DFT results

At the LAK on r2SCAN geometries level, an O atom (bonded to 4 Zn; 1.93 Å from the defect) at interstitial H (charge +1; as a hydroxyl; nearest metals Zn at 2.5 Å, Zn at 2.5 Å, Zn at 2.6 Å, Zn at 2.6 Å and Zn at 2.6 Å) in amorphous In-Zn oxide (In:Zn = 1:3) (remark: such values missed their lab check; a learned potential made the glass; includes a lasting rearrangement of the glass) shows a quadrupole coupling C_Q of ¹⁷O of 2.56 MHz.
At the transition-state theory on rev-vdW-DF2//r2SCAN+rVV10 level, RuO4 adsorbed on a full inhibitor layer of trichloro(propyl)silane (bound by Si(nPr)Cl3 → SiC3H7Cl2* + Cl*; 2.0 per nm²), less one molecule per cell, on bare Cu(111) surface (supercell area of 1.48 nm²) (remark: not checked against measurements; with estimated vibrations) shows a Arrhenius activation energy of molecular desorption (250 °C) of 2.56 eV, a log10 of the rate constant of molecular desorption in s⁻¹ (150 °C) of -13.5, a log10 of the rate constant of molecular desorption in s⁻¹ (250 °C) of -7.7 and a log10 of the rate constant of molecular desorption in s⁻¹ (350 °C) of -3.7.
At the HSE06 ΔSCF on r2SCAN+rVV10 geometries level, a surface O atom (bonded to Ga and 2 Zn; 2.6 Å below the adsorbate-free surface's top heavy atom) beside intact adsorbed Ru(EtCp)2 on clean surface of InGaZnO4 in the amorphous phase (at a coverage of 0.86/nm²) (remark: its lab check passed, but had no case like this; one small patch, and a learned potential made the glass; a bond of the surface opens) shows a core-level O 1s binding energy (from the vacuum level of the adsorbate-free surface, calibrated to one measured line) of 535.64 eV and a core-level O 1s binding-energy shift (relative to the substrate's own line) of -0.41 eV.
According to PBE0-D3(BJ) on r2SCAN+rVV10 geometries, amorphous HfO2 (over 5 cells of 108 atoms) (remark: a learned potential made the glass) has a calculated median gap at Γ with tail states of 6.33 eV.